DFT results

Formula & Symmetry & System & Functional & Remark & Result \\
\hline
Ge2Si & F222 & neutral Si_{Ge} defect (next to 2 Ge and 2 Si), biaxial ε∥ = -1% in (110) ({100} in cubic indices), 30 atoms/cell, Si-rich chemical potentials & DFT (LDA) & doubtful: it includes the strain energy of another functional's geometry & E_f 0.02 eV \\
2H-silicon carbide & P63mc & In_{Si} defect, 1-in-18 replacement & DFT-r2SCAN & doubtful: the moment doesn't fit the electron count, so bands are partly filled on this k-mesh & cell spin magnetic moment 0.843 μB; maximum site-projected spin moment 0.087 μB \\
NiCu4 & C2/m & - & MACE-MPA-0 (machine-learned potential) & without LO-TO splitting & highest optical phonon frequency at Γ 232 cm-1 \\
(001) Fe2Co surface & Fmmm & 6.0 Å slab & DFT-PBE & - & total magnetic moment per atom 2.42 μ_B/atom \\
(110) B2 LiHg surface & - & 11.5 Å slab & r2SCAN+SOC & - & work function 3.70 eV \\
SrBiTe2F & - & sheet & DFT (LDA) & doubtful: the k-mesh, or the interpolation on it, may be too coarse & IP 5.34 eV \\
zinc silicate phase II & - & neutral V_{Zn} defect, supercell of 28 atoms & DFT-PBEsol & - & mean outward displacement of first-shell atoms from the defect site 0.100 Å; displacement d_max of the most displaced host atom 0.116 Å \\
ordered In0.75Ga0.25P & Pm & - & SCAN & - & volume per atom 24.1 Å³/atom \\
(100) ordered Si0.5Ge0.5 surface & Ama2 & H-terminated 9.8 Å slab & HSE06@PBE & - & calculated lowest direct bandgap 1.595 eV \\
Sn4TeS3Se4 & P3m1 & nanosheet, layer count 2 & r2SCAN+D3(BJ) & - & cleavage energy 0.31 J m⁻² \\
(010) ordered Hf0.5Zr0.5S2 surface & P21/c & 12.5 Å slab & DFT-PBEsol & - & IP 6.42 eV \\
(0001) TaGeSi surface & P3212 & 8.9 Å slab & DFT-PBE & - & surface energy per unit area 2.04 J m⁻² \\
CdZnSeTe & R3m & - & DFT-PBE & doubtful: it includes the strain energy of another functional's geometry & formation energy per atom -0.46 eV per atom \\
MgCdIn4O8 & F-43m & - & SevenNet-l3i5 (machine-learned potential) & - & bulk modulus B 134 GPa \\
Ti2WSi6 & C2/m & - & PET-MAD-S 1.6 (machine-learned potential) & - & formation energy per atom -0.34 eV per atom \\
PbSnSSe & R3m & (11-20) surface, 4.2 Å film & HSE06@PBE & - & calculated E_gap 1.88 eV \\